Relaxed structures from a DFT study of interstitial O near the interface of amorphous HfO2 on amorphous InGa3Zn2O8

They can include metastable forms and reference structures, such as a clean host or a free molecule. Learned potentials proposed many of the starting structures, and made any amorphous part.

A periodic cell (Ga30Hf40In10O161Zn20, charge +1, net moment 1 μB), relaxed in r2SCAN:
261
Lattice="11 0 0 0 11 0 0 0 25.96" pbc="T T T"
O 6.269 8.395 0.011
Ga 0.862 4.824 0.21
O 0.629 1.318 0.397
Ga 1.799 9.355 0.558
O 4.51 5.725 0.741
O 4.275 10.976 0.662
O 0.486 8.081 0.845
O 3.432 8.448 0.914
Zn 4.772 1.872 1.005
O 10.27 5.818 0.95
In 9.736 2.423 1.109
O 7.707 9.951 1.307
Zn 7.288 0.839 1.708
O 1.83 5.51 1.679
O 7.171 5.853 1.721
Zn 7.079 7.966 1.785
In 9.798 9.796 1.818
O 1.054 10.367 1.949
Ga 1.412 1.292 2.143
O 6.232 2.606 2.14
Zn 5.719 4.557 2.107
Ga 4.497 9.764 2.096
O 3.164 2.022 2.186
Ga 0.507 6.774 2.273
O 9.025 7.772 2.331
O 0.597 3.039 2.378
O 9.338 0.843 2.467
Ga 8.892 5.604 2.535
In 3.465 6.757 2.478
O 8.897 3.717 2.557
Zn 2.636 3.834 2.711
O 5.23 8.071 2.852
O 5.774 0.047 2.972
O 1.711 7.853 3.159
O 4.242 4.891 3.382
O 3.352 10.158 3.49
Zn 7.564 2.846 3.633
O 10.589 5.8 3.562
Zn 4.063 1.001 3.713
Ga 1.509 9.659 3.735
Ga 0.167 4.072 3.885
O 10.313 9.636 3.977
O 1.178 0.763 4.065
O 8.177 6.05 4.292
In 10.09 0.792 4.499
In 9.065 7.948 4.487
Ga 6.753 10.649 4.459
O 1.898 4.271 4.571
Ga 5.455 7.881 4.706
O 7.106 8.885 4.683
O 8.022 0.983 4.919
O 3.473 6.894 4.87
O 10.239 2.966 5.024
O 6.605 3.558 5.093
Ga 3.469 5.046 5.17
O 3.688 1.987 5.258
Ga 7.214 5.188 5.548
O 1.627 9.329 5.594
O 5.891 6.433 5.712
O 5.873 0.252 5.96
In 1.909 1.262 6.012
Ga 2.762 8.027 6.113
Zn 5.068 2.904 6.167
O 4.579 8.696 6.328
O 10.82 0.337 6.544
O 9.741 7.912 6.451
Ga 7.461 1.122 6.75
Zn 0.019 9.328 6.675
Ga 10.445 3.407 6.791
O 4.083 4.531 6.844
Ga 4.743 10.387 7.093
O 1.055 2.665 7.31
O 7.937 5.199 7.272
O 10.535 5.156 7.282
O 3.042 0.037 7.384
Zn 5.66 7.242 7.402
O 6.32 2.332 7.565
O 9.091 2.323 7.558
Ga 9.129 6.62 7.607
O 2.043 7.435 7.697
O 8.322 10.768 7.765
Ga 9.937 0.641 8.196
O 7.411 7.655 8.219
Zn 0.939 5.886 8.255
O 0.403 9.847 8.648
O 5.783 10.409 8.595
In 7.7 3.614 8.666
Ga 4.217 4.674 8.774
Ga 7.458 9.433 8.828
O 4.559 6.659 8.877
Ga 2.208 10.358 8.886
Zn 1.77 2.683 9.015
O 3.776 2.876 9.136
Zn 5.482 1.528 9.155
O 10.217 6.918 9.194
Ga 2.861 7.401 9.428
O 3.471 9.188 9.549
O 6.022 4.625 9.601
O 2.372 5.478 9.586
O 1.97 0.798 9.964
O 9.924 1.03 10.029
Ga 10.737 8.71 9.995
O 7.188 2.055 10.073
O 8.967 9.355 10.108
In 6.353 6.658 10.159
O 8.872 4.178 10.44
O 6.446 8.852 10.461
O 1.352 7.857 10.582
Ga 4.88 9.898 10.638
Ga 9.572 5.89 10.656
O 4.865 0.718 10.769
O 1.124 3.167 10.752
Ga 8.323 0.948 10.999
Zn 0.502 0.493 11.129
In 3.347 2.021 11.172
O 8.169 6.879 11.169
Ga 1.841 4.83 11.396
Zn 7.209 3.483 11.523
O 3.539 4.052 11.662
O 10.982 5.357 11.689
Ga 7.971 8.827 11.652
O 5.106 6.717 11.84
O 0.129 9.648 11.845
In 10.268 3.178 12.007
O 7.721 10.7 12.207
O 4.521 9.383 12.355
O 8.36 2.126 12.491
Ga 4.724 5.106 12.481
Ga 1.181 8.082 12.469
O 0.023 1.347 12.822
O 2.124 6.367 12.816
O 2.872 1.002 12.925
O 6.197 4.115 12.954
Zn 5.7 8.086 13.167
O 1.313 3.789 13.327
O 7.599 8.269 13.338
O 10.63 7.458 13.386
Zn 10.449 10.455 13.459
Zn 3.493 10.271 13.592
O 9.715 4.232 13.812
Hf 0.256 5.563 13.866
O 2.148 8.664 14.045
Hf 7.462 0.805 14.065
Hf 1.616 2.011 14.074
O 4.26 5.258 14.332
Zn 8.989 7.572 14.453
O 5.753 1.997 14.658
Hf 3.194 6.96 14.702
O 9 10.728 14.726
Hf 5.649 3.974 14.966
O 4.959 7.952 14.958
O 0.603 10.864 15.039
O 8.504 2.182 15.312
O 6.178 10.621 15.286
O 1.647 5.734 15.378
O 3.099 2.508 15.488
O 3.374 10.595 15.504
O 7.216 5.026 15.573
O 10.039 6.01 15.604
O 0.473 2.258 15.747
Hf 9.075 4.164 15.783
O 8.084 8.186 16.018
Hf 9.998 0.95 16.068
Hf 4.635 1.01 16.096
Hf 1.646 9.511 16.109
Hf 6.199 8.87 16.41
O 2.764 7.714 16.596
O 0.076 8.164 16.634
O 5.332 3.864 17.018
O 10.905 4.156 17.045
Hf 0.649 6.224 17.089
Hf 1.837 3.014 17.155
O 5.508 7.115 17.502
O 10.24 10.484 17.473
O 5.926 1.16 17.629
Hf 9.304 8.715 17.619
O 8.354 4.223 17.724
Hf 6.594 5.395 17.724
O 8.363 6.707 17.791
O 3.46 1.85 17.881
O 9.504 1.862 17.866
O 7.535 9.694 17.936
O 2.199 10.116 17.872
O 2.149 4.849 18.003
O 4.996 9.632 17.965
Hf 3.695 8.058 18.434
O 1.021 1.824 18.575
Hf 5.205 2.736 18.868
Hf 10.019 3.681 18.889
O 10.689 5.773 18.93
O 1.636 7.501 18.975
O 7.877 6.638 19.052
Hf 6.413 10.889 19.233
Hf 2.638 0.493 19.319
Hf 10.049 0.493 19.264
O 5.997 4.608 19.462
O 10.057 8.349 19.472
O 3.842 6.418 19.66
O 6.889 2.021 19.822
Hf 1.787 5.619 19.928
O 4.59 0.903 19.992
O 3.227 9.396 20.093
O 0.736 10.758 20.126
O 8.38 10.795 20.134
O 0.707 3.925 20.338
O 8.833 4.537 20.299
O 9.83 2.118 20.47
O 4.088 3.399 20.468
Hf 0.959 8.765 20.515
Hf 9.528 6.457 20.605
O 6.139 9.717 20.936
O 2.316 1.561 21.162
Hf 4.726 5.28 21.206
Hf 7.579 3.223 21.287
O 0.436 6.785 21.29
O 8.072 7.651 21.356
Hf 0.54 2.312 21.547
O 2.657 5.591 21.754
Hf 8.102 9.605 21.81
Hf 4.354 9.026 21.873
O 10.287 9.418 21.908
Hf 4.165 1.991 22.041
O 6.64 4.895 21.991
O 5.273 7.155 22.018
O 2.26 8.438 22.147
O 6.195 2.139 22.508
O 9.17 5.719 22.54
O 4.223 10.941 22.527
O 8.684 2.8 22.935
O 4.23 3.965 22.927
Hf 7.205 6.67 22.983
O 0.482 3.469 23.147
Hf 1.642 6.753 23.114
O 0.402 0.927 23.233
O 7.153 8.708 23.479
O 8.68 10.725 23.467
Hf 10.67 10.123 23.732
Hf 9.657 4.331 23.9
O 3.162 1.691 24.022
O 0.332 8.179 23.977
O 4.248 8.895 24.018
Hf 7.08 2.194 24.416
O 3.096 6.343 24.429
O 0.307 5.769 24.527
O 5.782 5.952 24.478
Hf 3.921 10.834 24.567
O 6.067 0.297 24.683
Hf 1.265 2.144 24.682
Hf 4.131 4.469 24.821
O 8.432 6.628 24.767
O 1.903 10.289 24.95
O 8.014 3.931 25.06
Hf 7.498 9.944 25.145
O 5.411 2.984 25.413
Hf 10.18 7.337 25.405
Hf 4.625 7.446 25.384
O 10.668 3.47 25.537
O 2.321 3.795 25.488
O 9.604 9.409 25.487
Zn 7.196 5.481 25.827
O 8.206 1.275 25.872

A periodic cell (Ga30Hf40In10O161Zn20, charge +1, net moment 1 μB), relaxed in r2SCAN:
261
Lattice="11 0 0 0 11 0 0 0 25.96" pbc="T T T"
O 6.266 8.4 0.024
Ga 0.854 4.839 0.196
O 0.617 1.329 0.386
Ga 1.798 9.357 0.556
O 4.506 5.736 0.744
O 4.273 10.983 0.669
O 0.467 8.1 0.863
O 3.429 8.45 0.914
Zn 4.76 1.885 0.983
O 10.265 5.835 0.957
In 9.732 2.428 1.098
O 7.685 9.958 1.325
Zn 7.27 0.846 1.716
O 1.824 5.512 1.677
O 7.171 5.853 1.708
Zn 7.072 7.958 1.775
In 9.796 9.793 1.816
O 1.059 10.376 1.949
Ga 1.406 1.296 2.129
O 6.214 2.61 2.148
Zn 5.702 4.564 2.074
Ga 4.496 9.765 2.093
O 3.158 2.029 2.182
Ga 0.51 6.775 2.276
O 8.992 7.778 2.337
O 0.589 3.037 2.386
O 9.333 0.84 2.464
Ga 8.889 5.604 2.527
In 3.468 6.758 2.464
O 8.89 3.716 2.555
Zn 2.626 3.841 2.703
O 5.232 8.072 2.855
O 5.777 0.052 2.982
O 1.716 7.852 3.163
O 4.241 4.888 3.381
O 3.359 10.159 3.496
Zn 7.549 2.857 3.628
O 10.583 5.804 3.564
Zn 4.062 1.01 3.699
Ga 1.515 9.661 3.73
Ga 0.162 4.074 3.889
O 10.307 9.626 3.977
O 1.173 0.757 4.067
O 8.169 6.036 4.29
In 10.085 0.786 4.493
In 9.053 7.939 4.49
Ga 6.747 10.639 4.471
O 1.895 4.276 4.573
Ga 5.449 7.866 4.707
O 7.097 8.875 4.704
O 8.021 0.969 4.926
O 3.481 6.896 4.87
O 10.236 2.96 5.026
O 6.622 3.529 5.127
Ga 3.471 5.044 5.166
O 3.688 1.971 5.263
Ga 7.217 5.175 5.555
O 1.627 9.329 5.595
O 5.886 6.412 5.712
O 5.875 0.24 5.98
In 1.907 1.239 6.008
Ga 2.762 8.027 6.109
Zn 5.062 2.89 6.175
O 4.58 8.686 6.346
O 10.809 0.324 6.548
O 9.739 7.893 6.453
Zn 0.009 9.318 6.664
Ga 7.46 1.123 6.751
Ga 10.444 3.388 6.794
O 4.075 4.516 6.847
Ga 4.743 10.377 7.107
O 1.056 2.645 7.31
O 10.532 5.136 7.289
O 7.934 5.186 7.282
O 3.039 0.02 7.389
Zn 5.658 7.221 7.402
O 6.306 2.316 7.588
O 9.082 2.31 7.563
Ga 9.128 6.605 7.613
O 2.047 7.419 7.691
O 8.306 10.759 7.769
Ga 9.926 0.622 8.199
Zn 0.948 5.867 8.238
O 7.406 7.642 8.215
O 0.395 9.816 8.645
O 5.768 10.413 8.631
In 7.698 3.599 8.678
Ga 4.213 4.649 8.776
Ga 7.454 9.415 8.823
O 4.562 6.644 8.882
Ga 2.199 10.324 8.88
Zn 1.79 2.631 9.005
O 3.795 2.836 9.142
Zn 5.464 1.541 9.184
O 10.213 6.893 9.204
Ga 2.867 7.379 9.418
O 6.017 4.608 9.596
O 2.388 5.441 9.56
O 3.472 9.169 9.555
O 1.968 0.757 9.963
O 9.912 1.012 10.034
Ga 10.731 8.681 9.995
O 7.17 2.035 10.091
O 8.954 9.336 10.093
In 6.345 6.627 10.167
O 8.867 4.147 10.45
O 6.431 8.812 10.459
O 1.363 7.822 10.564
Ga 4.886 9.888 10.621
Ga 9.587 5.852 10.668
O 4.852 0.712 10.793
O 1.198 3.117 10.763
Ga 8.306 0.906 11.003
Zn 0.5 0.438 11.119
In 3.303 2.005 11.215
O 8.177 6.857 11.158
Ga 1.883 4.812 11.377
Zn 7.223 3.472 11.561
Ga 7.963 8.812 11.636
O 3.58 4.042 11.651
O 0.008 5.27 11.656
O 0.098 9.597 11.82
O 5.101 6.695 11.859
In 10.296 3.119 12.003
O 7.683 10.648 12.194
Ga 1.187 8.035 12.447
O 4.558 9.406 12.371
O 8.349 2.082 12.489
Ga 4.748 5.071 12.533
O 0.027 1.292 12.805
O 2.139 6.308 12.788
O 2.852 0.941 12.939
O 6.226 4.104 12.995
Zn 5.679 8.051 13.164
O 10.639 7.365 13.288
O 7.594 8.121 13.303
O 1.325 3.702 13.351
Zn 10.4 10.432 13.43
Zn 3.471 10.218 13.633
O 9.732 4.172 13.792
Hf 0.283 5.486 13.843
O 2.128 8.622 14.013
Hf 7.391 0.864 14.071
Hf 1.601 1.929 14.127
O 4.279 5.263 14.362
Zn 9.053 7.459 14.404
O 8.934 10.781 14.641
O 5.704 2.028 14.734
Hf 3.175 6.943 14.708
O 4.932 7.959 14.953
Hf 5.668 4.007 15.08
O 0.49 10.753 15.05
O 8.448 2.17 15.343
O 6.1 10.634 15.256
O 1.651 5.699 15.354
O 3.065 2.478 15.513
O 10.035 6.001 15.538
O 3.248 10.598 15.512
O 7.269 5.039 15.578
O 8.308 8.772 15.734
O 0.449 2.137 15.794
Hf 9.077 4.13 15.779
Hf 9.923 0.857 16.102
Hf 4.594 0.958 16.139
Hf 1.541 9.463 16.172
O 7.767 7.52 16.357
Hf 6.121 8.9 16.449
O 2.694 7.694 16.594
O 10.978 8.102 16.746
O 10.926 4.14 17.004
O 5.375 3.966 17.074
Hf 0.664 6.205 17.077
Hf 1.823 2.995 17.165
O 10.032 10.398 17.507
O 5.948 1.204 17.631
O 5.423 7.193 17.596
O 8.42 4.307 17.711
Hf 9.109 8.47 17.796
O 4.849 9.755 17.816
O 3.477 1.867 17.905
O 9.508 1.855 17.879
Hf 6.803 5.62 17.86
O 2.073 10.14 17.899
O 2.153 4.84 18.011
O 7.41 9.606 18
Hf 3.663 8.069 18.441
O 1.021 1.819 18.595
Hf 5.253 2.831 18.824
O 8.196 6.828 18.771
Hf 10.04 3.66 18.884
O 10.726 5.778 18.898
O 1.643 7.522 18.99
Hf 10.06 0.437 19.253
Hf 2.653 0.509 19.335
Hf 6.41 10.961 19.256
O 6.065 4.75 19.466
O 10.119 8.46 19.553
O 3.811 6.442 19.694
O 6.904 2.09 19.811
Hf 1.764 5.633 19.933
O 4.616 0.929 20.001
O 3.255 9.428 20.081
O 8.354 10.822 20.134
O 0.755 10.8 20.195
O 0.704 3.921 20.33
O 8.845 4.52 20.271
O 4.162 3.438 20.447
O 9.834 2.098 20.461
Hf 9.444 6.488 20.471
Hf 0.953 8.782 20.521
O 6.126 9.75 20.941
O 2.347 1.609 21.143
Hf 4.72 5.318 21.207
Hf 7.602 3.259 21.293
O 0.398 6.8 21.273
O 8.057 7.693 21.35
Hf 0.538 2.3 21.525
O 2.636 5.583 21.764
Hf 8.094 9.636 21.82
Hf 4.356 9.046 21.87
O 10.259 9.47 21.946
Hf 4.19 2.01 22.016
O 6.627 4.902 22.004
O 5.279 7.181 22.025
O 2.273 8.44 22.148
O 6.208 2.14 22.511
O 9.123 5.711 22.493
O 4.21 10.961 22.528
O 8.687 2.8 22.943
O 4.227 3.973 22.917
Hf 7.221 6.68 22.96
O 0.463 3.473 23.131
Hf 1.617 6.765 23.086
O 0.415 0.935 23.232
O 7.16 8.723 23.494
O 8.656 10.767 23.498
Hf 10.655 10.153 23.751
Hf 9.652 4.36 23.87
O 3.159 1.714 24.029
O 0.325 8.205 23.986
O 4.26 8.919 24.022
Hf 7.087 2.2 24.406
O 3.085 6.359 24.421
O 0.296 5.787 24.52
O 5.777 5.965 24.477
Hf 3.91 10.859 24.563
O 6.055 0.315 24.694
Hf 1.257 2.171 24.667
Hf 4.125 4.479 24.802
O 8.442 6.622 24.753
O 1.905 10.296 24.957
O 8.019 3.933 25.057
Hf 7.482 9.958 25.143
O 5.413 3.005 25.412
Hf 10.174 7.352 25.402
Hf 4.615 7.454 25.361
O 10.66 3.49 25.532
O 2.315 3.816 25.483
O 9.583 9.419 25.509
Zn 7.193 5.483 25.808
O 8.186 1.279 25.902

A periodic cell (Ga30Hf40In10O161Zn20, charge +1, net moment 1 μB), relaxed in r2SCAN:
261
Lattice="11 0 0 0 11 0 0 0 25.96" pbc="T T T"
O 6.269 8.399 0.024
Ga 0.856 4.84 0.196
O 0.618 1.329 0.385
Ga 1.8 9.357 0.555
O 4.509 5.736 0.744
O 4.275 10.984 0.669
O 0.47 8.1 0.862
O 3.431 8.45 0.914
Zn 4.762 1.885 0.983
O 10.267 5.836 0.958
In 9.733 2.428 1.097
O 7.686 9.958 1.326
Zn 7.271 0.846 1.716
O 1.826 5.513 1.677
O 7.173 5.854 1.708
Zn 7.074 7.959 1.776
In 9.798 9.794 1.816
O 1.061 10.376 1.949
Ga 1.407 1.297 2.128
O 6.215 2.611 2.147
Zn 5.703 4.565 2.074
Ga 4.497 9.765 2.092
O 3.159 2.029 2.181
Ga 0.511 6.776 2.276
O 8.994 7.779 2.337
O 0.591 3.037 2.386
O 9.334 0.84 2.464
Ga 8.891 5.604 2.527
In 3.47 6.759 2.464
O 8.892 3.716 2.555
Zn 2.627 3.841 2.703
O 5.234 8.073 2.855
O 5.779 0.053 2.982
O 1.718 7.852 3.163
O 4.242 4.889 3.381
O 3.36 10.159 3.496
Zn 7.551 2.859 3.627
O 10.585 5.804 3.564
Zn 4.063 1.011 3.699
Ga 1.516 9.662 3.73
Ga 0.164 4.074 3.889
O 10.309 9.626 3.977
O 1.175 0.757 4.067
O 8.171 6.037 4.29
In 10.087 0.786 4.493
In 9.055 7.94 4.49
Ga 6.749 10.639 4.47
O 1.896 4.276 4.573
Ga 5.45 7.866 4.707
O 7.098 8.875 4.704
O 8.022 0.969 4.926
O 3.482 6.896 4.87
O 10.237 2.961 5.026
O 6.624 3.53 5.127
Ga 3.473 5.044 5.166
O 3.689 1.972 5.263
Ga 7.218 5.176 5.554
O 1.628 9.329 5.595
O 5.888 6.413 5.712
O 5.876 0.241 5.98
In 1.908 1.239 6.008
Ga 2.764 8.027 6.109
Zn 5.063 2.891 6.174
O 4.582 8.686 6.345
O 10.81 0.324 6.548
O 9.741 7.894 6.453
Zn 0.011 9.318 6.664
Ga 7.461 1.123 6.751
Ga 10.445 3.389 6.794
O 4.077 4.517 6.847
Ga 4.744 10.378 7.107
O 1.058 2.645 7.31
O 10.533 5.136 7.288
O 7.936 5.186 7.282
O 3.04 0.02 7.389
Zn 5.66 7.221 7.402
O 6.308 2.316 7.587
O 9.084 2.31 7.563
Ga 9.129 6.605 7.613
O 2.049 7.42 7.691
O 8.307 10.759 7.768
Ga 9.927 0.623 8.199
Zn 0.949 5.867 8.238
O 7.408 7.642 8.215
O 0.397 9.816 8.645
O 5.769 10.413 8.631
In 7.7 3.6 8.678
Ga 4.214 4.65 8.776
Ga 7.455 9.416 8.823
O 4.564 6.645 8.882
Ga 2.201 10.324 8.88
Zn 1.791 2.631 9.004
O 3.797 2.837 9.142
Zn 5.465 1.542 9.184
O 10.215 6.893 9.204
Ga 2.869 7.379 9.418
O 6.018 4.608 9.596
O 2.389 5.442 9.56
O 3.474 9.169 9.556
O 1.97 0.757 9.962
O 9.913 1.012 10.033
Ga 10.732 8.681 9.995
O 7.172 2.036 10.09
O 8.956 9.336 10.093
In 6.346 6.628 10.167
O 8.868 4.147 10.45
O 6.433 8.812 10.459
O 1.365 7.823 10.564
Ga 4.887 9.889 10.621
Ga 9.588 5.853 10.668
O 4.854 0.713 10.793
O 1.199 3.118 10.762
Ga 8.307 0.907 11.003
Zn 0.502 0.438 11.119
In 3.304 2.005 11.215
O 8.178 6.858 11.157
Ga 1.884 4.812 11.377
Zn 7.224 3.473 11.56
Ga 7.965 8.812 11.636
O 3.582 4.043 11.651
O 0.009 5.271 11.656
O 0.1 9.597 11.82
O 5.102 6.696 11.859
In 10.298 3.12 12.002
O 7.685 10.648 12.194
Ga 1.188 8.036 12.447
O 4.561 9.407 12.371
O 8.35 2.083 12.489
Ga 4.749 5.072 12.533
O 0.027 1.293 12.804
O 2.141 6.309 12.788
O 2.853 0.941 12.938
O 6.228 4.106 12.994
Zn 5.681 8.051 13.164
O 10.641 7.366 13.287
O 7.595 8.121 13.303
O 1.326 3.702 13.351
Zn 10.401 10.432 13.43
Zn 3.472 10.219 13.633
O 9.733 4.173 13.791
Hf 0.284 5.486 13.843
O 2.13 8.622 14.013
Hf 7.392 0.865 14.071
Hf 1.601 1.929 14.127
O 4.281 5.264 14.362
Zn 9.054 7.459 14.404
O 8.936 10.783 14.641
O 5.705 2.029 14.734
Hf 3.176 6.944 14.708
O 4.934 7.96 14.953
O 0.493 10.756 15.05
Hf 5.67 4.008 15.08
O 8.449 2.171 15.344
O 6.102 10.635 15.257
O 1.652 5.699 15.354
O 3.065 2.477 15.513
O 10.037 6.002 15.538
O 3.251 10.598 15.513
O 7.271 5.04 15.577
O 8.31 8.774 15.734
O 0.448 2.14 15.793
Hf 9.079 4.131 15.779
Hf 9.924 0.859 16.102
Hf 4.595 0.959 16.139
Hf 1.543 9.464 16.171
O 7.769 7.521 16.355
Hf 6.123 8.902 16.449
O 2.696 7.695 16.594
O 10.979 8.103 16.745
O 10.928 4.142 17.004
O 5.377 3.967 17.073
Hf 0.666 6.206 17.078
Hf 1.824 2.996 17.164
O 10.034 10.399 17.506
O 5.949 1.205 17.631
O 5.425 7.194 17.596
O 8.421 4.308 17.711
Hf 9.111 8.472 17.796
O 4.851 9.755 17.817
O 3.479 1.869 17.905
O 9.508 1.856 17.88
Hf 6.804 5.621 17.86
O 2.075 10.141 17.898
O 2.154 4.841 18.011
O 7.412 9.607 18
Hf 3.664 8.071 18.441
O 1.022 1.82 18.593
Hf 5.255 2.832 18.823
O 8.198 6.829 18.77
Hf 10.041 3.661 18.884
O 10.727 5.779 18.898
O 1.644 7.523 18.99
Hf 10.062 0.438 19.253
Hf 2.654 0.51 19.335
Hf 6.411 10.961 19.257
O 6.065 4.752 19.465
O 10.12 8.461 19.553
O 3.813 6.444 19.694
O 6.905 2.091 19.811
Hf 1.766 5.634 19.933
O 4.617 0.93 20.002
O 3.256 9.429 20.081
O 8.355 10.823 20.134
O 0.757 10.8 20.195
O 0.705 3.922 20.329
O 8.845 4.521 20.27
O 4.163 3.439 20.447
O 9.835 2.099 20.461
Hf 9.446 6.489 20.47
Hf 0.954 8.783 20.521
O 6.128 9.751 20.942
O 2.347 1.611 21.143
Hf 4.721 5.319 21.206
Hf 7.604 3.259 21.293
O 0.399 6.801 21.273
O 8.059 7.694 21.349
Hf 0.539 2.302 21.526
O 2.637 5.584 21.764
Hf 8.096 9.637 21.821
Hf 4.357 9.046 21.87
O 10.261 9.471 21.947
Hf 4.191 2.011 22.016
O 6.628 4.902 22.003
O 5.281 7.181 22.025
O 2.275 8.441 22.148
O 6.21 2.141 22.511
O 9.124 5.71 22.491
O 4.21 10.962 22.527
O 8.688 2.802 22.945
O 4.229 3.974 22.917
Hf 7.223 6.68 22.959
O 0.463 3.475 23.132
Hf 1.619 6.765 23.086
O 0.416 0.936 23.232
O 7.165 8.722 23.496
O 8.658 10.768 23.499
Hf 10.656 10.154 23.751
Hf 9.652 4.363 23.872
O 3.16 1.715 24.029
O 0.325 8.206 23.985
O 4.263 8.92 24.022
Hf 7.089 2.2 24.406
O 3.088 6.36 24.421
O 0.298 5.788 24.521
O 5.78 5.965 24.477
Hf 3.912 10.859 24.563
O 6.056 0.315 24.693
Hf 1.258 2.172 24.667
Hf 4.126 4.479 24.802
O 8.447 6.616 24.751
O 1.907 10.296 24.957
O 8.02 3.931 25.061
Hf 7.484 9.959 25.143
O 5.415 3.005 25.412
Hf 10.176 7.353 25.402
Hf 4.618 7.455 25.36
O 10.662 3.491 25.533
O 2.317 3.817 25.483
O 9.584 9.419 25.509
Zn 7.194 5.482 25.808
O 8.187 1.276 25.902
